Compound, Case, Theory, Remark, Shortest edge of the pseudocubic cell [Å], Middle edge of the pseudocubic cell [Å], Longest edge of the pseudocubic cell [Å]
monoclinic (P21/c) HfO2 with Be on 3.12% of the cation sites and compensating vacancies on 1.56% of the O sites, "clamped to the polar phase's (001) plane at -2% biaxial strain, in its own lowest orientation, one quasi-random Hf31BeO63 cell", r2SCAN+rVV10, not checked against measurements, 4.932, 5.127, 5.323
antipolar orthorhombic (Pbca) ZrO₂ co-doped with 3.12 cat.% Ga and 3.12 cat.% Ta, "σ = 0, single SQS configuration, Zr₃₀GaTaO₆₄", DFT (LDA), not checked against measurements, 4.976, 5.020, 5.195
"antipolar orthorhombic (Pbca) ZrO₂ doped with 3.12 cat.% Co, charge-compensated by oxygen vacancies on 1.56% of the O sites", "σ = 0, single SQS configuration, Zr₃₁CoO₆₃", DFT (LDA), not checked against measurements, 4.982, 5.037, 5.202
"antipolar orthorhombic (Pbca) ZrO₂ doped with 3.12 cat.% Mg, charge-compensated by oxygen vacancies on 1.56% of the O sites", "lattice-matched to the polar phase's (001) plane under 0% biaxial strain, own minimum-energy orientation, cation disorder from a single Zr₃₁MgO₆₃ SQS", DFT (LDA), not checked against measurements, 4.994, 5.014, 5.203